Simulation summary

formula  space group  case  functional  result  measured
GaNiTa  I4mm  -  r²SCAN  volume 13.9 Å³ per atom  -
Ag2CaSe2  P-3m1  lattice fixed to that of SrAg2Se2  vdW-DF-C09  theoretical band gap 0.56 eV  -
SrBaSb  P4/nmm  -  SOGGA  volume 38.3 Å³ per atom  -
SnFr2Cl4  I4/mmm  -  PET-MAD-S 1.6 (machine-learned potential)  lowest optical phonon at the zone centre (negative if imaginary) 30.15 cm⁻¹  -
AuCu2Y2Ca  I4mm  -  GGA-PBEsol  bulk modulus 67 GPa  -
Ca4SrBaP4  C2/m  -  AM05  volume 29.3 Å³ per atom  -
ZrO2  P42/nmc  -1% biaxial strain parallel to (100)  DD-r²SCANH  theoretical smallest direct gap 6.260 eV  ZrO2 (tetragonal, P42/nmc): smallest direct gap 5.87 eV (film, nanostructure, 5 nm layers in Al2O3 nanolaminate, Al2O3 absorption subtracted, optical transmission and reflection)
Be4Pb2S3Se3  P3m1  -  PET-MAD-S 1.6 (machine-learned potential)  lowest optical phonon at the zone centre (negative if imaginary) 10.31 cm⁻¹  -
NiCo3Si4  R3  -  GGA-PBEsol  resistivity from phonons at 300 K (in the basal plane) 23.13 μΩ cm; resistivity from phonons at 300 K (along c) 37.96 μΩ cm; electron-phonon coupling constant λ 0.251; electrons' mean free path at 300 K 6.711 nm  -
Pt2MnMg  Pmmm  at p = 3 GPa  SevenNet-0 (machine-learned potential)  volume 15.5 Å³ per atom  -
TiZr  P-6m2  1/1 SL  r²SCAN  resistivity times mean free path, ρλ (along c) 13.57 10⁻¹⁶ Ω m²  -
InCoRuSc  F-43m  -  HSE  formation energy -0.25 eV per atom  -